Within r²SCAN, the (001) surface of Na7Ca2Pd (P4/mmm) is found to have a surface energy of 0.21 J/m2.
The (10-10) surface of barium lead oxide Ba$_3$PbO (#194) was studied in r²SCAN, where its surface energy equals 0.58 J/m2.
Within r²SCAN, the (100) surface of BaLaNb2O3N3 (Pmc21) (remark: perhaps lowered by a distortion) is found to have a surface energy of 1.15 J/m2.
Within r²SCAN, the (11-23) surface of zirconium tantalum nitride ZrTa$_4$N$_6$ (#182) is found to have a surface energy of 2.46 J/m2.
The (1 1 0) surface of sodium indium antimonide NaInSb$_4$ (#22) was studied in r2SCAN+rVV10 (remark: perhaps lowered by a distortion), where its surface energy equals 0.49 J/m2.
The (1 0 3) surface of copper beryllium aluminum telluride CuBe$_2$AlTe$_4$ (#82) was studied in r2SCAN+rVV10, where its surface energy equals 0.65 J/m2.
Within r²SCAN, Sc$_3$SiTe$_2$(1 0 -1) (#12) is found to have a surface energy of 0.57 J/m2.
Within r²SCAN, the (1 2 1) surface of niobium silicide Nb$_6$Si$_5$ (#72) is found to have a surface energy of 2.14 J/m2.
Within r²SCAN, the (431) surface of CdIn (I41/a) (remark: perhaps lowered by a distortion) is found to have a surface energy of 0.42 J/m2.
The (0001) surface of scandium tantalum boride Sc$_5$Ta$_2$B$_{12}$ (#166) was studied in r²SCAN, where its surface energy equals 1.15 J/m2.
Within r2SCAN+rVV10, Li$_2$Cd$_3$GeTe$_3$Se$_2$S(0 1 0) (#1) (remark: perhaps lowered by a distortion) is found to have a surface energy of 0.41 J/m2.
Within r²SCAN, the (1 1 0) surface of Mg$_2$SnO$_4$ (magnesium orthostannate) (#65) is found to have a surface energy of 0.76 J/m2.
The (10-10) surface of vanadium technetium germanide VTc$_6$Ge (#187) was studied in r²SCAN, where its surface energy equals 2.11 J/m2.
Within r²SCAN, the (10-14) surface of lithium zirconium selenide LiZrSe$_2$ (#194) is found to have a surface energy of 0.78 J/m2.
Tl$_2$ZnSiTe$_4$(3 2 1) (#121) was studied in r²SCAN, where its surface energy equals 0.24 J/m2.
The (11-20) surface of V$_2$Mn$_5$Co$_2$Al$_3$ intermetallic (#164) was studied in r²SCAN, where its surface energy equals 2.09 J/m2.